Simulation summary

Q: What does optB86b-vdW give for GdAgGe in P-62m?
A: The E$_f$ is -0.68 eV per atom.

Q: What does MS2 give for aluminum tungstate in Pbcn, orthorhombic?
A: The E$_f$ is -2.41 eV per atom.